Simulation summary

Q: What does DFT (LDA) give for hexagonal MoCoGe (P63mc) (pressure: 6 GPa) (remark: doubtful: it includes the strain energy of another functional's geometry)?
A: The enthalpy difference with respect to the Pnma structure is 84.64 meV/atom.

Q: What does rVV10 give for cubic carbon disulphide (Pa-3) (pressure: 1.5 GPa)?
A: The enthalpy difference with respect to the Pnma structure is 9.18 meV/atom.